Computed values

| formula | symmetry | theory | a-axis lattice constant [Å] | lattice parameter c [Å] | calculated density [g/cm^3] | mean nearest-neighbor separation [Å] | average nearest-neighbor distance around Co (CN = 8) [Å] |
|---|---|---|---|---|---|---|---|
| Co$_{2}$NiCuAl$_{4}$ | P4mm | DFT-r2SCAN | 2.846 | 11.60 | 6.150 | 2.464 | 2.452 |